crystal; case; functional; remark; computed doping-induced band gap change between the host-like band edges [eV]
SnO2 (P42/mnm) with P on 6.25% of the Sn sites (1.7×10²¹ cm⁻³); periodic array of neutral dopants, at the undoped r2SCAN lattice, no spin-orbit coupling; TASK on r2SCAN geometries; the same calculation in HSE06 missed its lab check; -0.535
InAs (F-43m) with Sc on 6.25% of the In sites (1.1×10²¹ cm⁻³); periodic array of neutral dopants, at the undoped r2SCAN+rVV10 lattice, no spin-orbit coupling; HSE06 on r2SCAN geometries; this method missed its lab check; 0.358
F-43m InAs containing 2.8×10²⁰ cm⁻³ of Ge_In defects (1.56% of In sites); neutral dopants in a periodic supercell, lattice constants fixed at the undoped r2SCAN+rVV10 values, without SOC; TASK on r2SCAN geometries; the same calculation in HSE06 missed its lab check; -0.106
3C polytype of SiC (F-43m) with boron substituting for 6.25% of the carbon at a dopant density of 3.0×10²¹ cm⁻³; periodic dopants in charge state q = 0, undoped lattice parameters from r2SCAN, w/o SOC; HSE06 on r2SCAN geometries; this method missed its lab check; -0.437